How well do first-principles methods describe Er2FeGa8 (P4/mmm)?

Lattice constant a
- calculated, GGA-PBE: 4.223 Å
- experiment: 4.221 Å (Ho2CoGa8 type)

Lattice constant c
- calculated, GGA-PBE: 11.12 Å
- experiment: 11.05 Å (Ho2CoGa8 type)